{"compound": "gas-phase dissociation La(allyl)3 → La(allyl)2 + allyl", "method": "r2SCAN-D4//ωB97X-D3(BJ)", "remark": "not checked against measurements", "D_0 [eV]": 2.73}
{"compound": "gas-phase dissociation Sc(allyl)3 → Sc(allyl)2 + allyl", "method": "ωB97M-V//ωB97X-D3(BJ)", "remark": "not checked against measurements", "D_0 [eV]": 2.98}
{"compound": "the gas-phase dissociation SbCl3(OMe2) → SbCl3 + Me2O", "method": "B2GP-PLYP-D3(BJ)//ωB97X-D3(BJ)", "remark": "not checked against measurements", "D_0 [eV]": 0.41}
{"compound": "gas-phase decomplexation of pyridine from Fe(CO)3(py)", "system": "py: pyridine", "method": "PBE0-D3(BJ)//ωB97X-D3(BJ)", "remark": "not checked against measurements", "D_0 [eV]": 1.38}
{"compound": "the gas-phase dissociation PtCl2(cod) → PtCl(cod) + Cl", "system": "cod: 1,5-cyclooctadiene", "method": "PBE0-D3(BJ)//ωB97X-D3(BJ)", "remark": "not checked against measurements", "D_0 [eV]": 3.67}
{"compound": "gas-phase dissociation Ru(acac)2(cod) → Ru(acac)(cod) + acac", "system": "acac: acetylacetonato, cod: 1,5-cyclooctadiene", "method": "B2GP-PLYP-D3(BJ)//ωB97X-D3(BJ)", "remark": "not checked against measurements", "D_0 [eV]": 3.02}
{"compound": "gas-phase dissociation As(NH2)(OtBu)2 → As(NH2)(OtBu) + OtBu", "method": "PBE0-D3(BJ)//ωB97X-D3(BJ)", "remark": "not checked against measurements", "D_0 [eV]": 3.10}
{"compound": "reaction Mn(SiH3)(CO)4(g) → Mn(CO)4(g) + SiH3(g)", "method": "PBE0-D3(BJ)//ωB97X-D3(BJ)", "remark": "not checked against measurements; a ground state's spin is unsure", "D_0 [eV]": 2.41}
{"compound": "gas-phase dissociation NbPhF4 → NbPhF3 + F", "method": "B2GP-PLYP-D3(BJ)//ωB97X-D3(BJ)", "remark": "not checked against measurements", "D_0 [eV]": 5.42}
{"compound": "loss of the hmds ligand from gas-phase SiCl3(hmds) to give SiCl3", "system": "hmds: bis(trimethylsilyl)amido", "method": "r2SCAN-D4//ωB97X-D3(BJ)", "remark": "not checked against measurements", "D_0 [eV]": 4.41}
{"compound": "gas-phase dissociation SbH(tBu)2 → Sb(tBu)2 + H", "method": "B2GP-PLYP-D3(BJ)//ωB97X-D3(BJ)", "remark": "not checked against measurements", "D_0 [eV]": 2.76}
{"compound": "gas-phase dissociation Cr(CO)5(NCMe) → Cr(CO)5 + MeCN", "system": "NCMe: acetonitrile", "method": "PBE0-D3(BJ)//ωB97X-D3(BJ)", "remark": "not checked against measurements", "D_0 [eV]": 1.33}
{"compound": "gas-phase dissociation SiF3(OtBu) → SiF3 + OtBu", "method": "CCSD(T)//ωB97X-D3(BJ)", "remark": "not checked against measurements", "D_0 [eV]": 5.61}
{"compound": "gas-phase dissociation Cu(nacnac)(C2H4) → Cu(nacnac) + C2H4", "system": "nacnac: N,N'-dimethyl-2,4-pentanediiminato", "method": "r2SCAN-D4//ωB97X-D3(BJ)", "remark": "not checked against measurements", "D_0 [eV]": 1.70}
{"compound": "gas-phase dissociation GaF3(NCMe) → GaF3 + MeCN", "system": "NCMe: acetonitrile", "method": "CCSD(T)//ωB97X-D3(BJ)", "remark": "not checked against measurements", "D_0 [eV]": 1.18}
{"compound": "gas-phase dissociation Ru(CO)3(NCMe) → Ru(CO)2(NCMe) + CO", "system": "NCMe: acetonitrile", "method": "PBE0-D3(BJ)//ωB97X-D3(BJ)", "remark": "not checked against measurements", "D_0 [eV]": 1.51}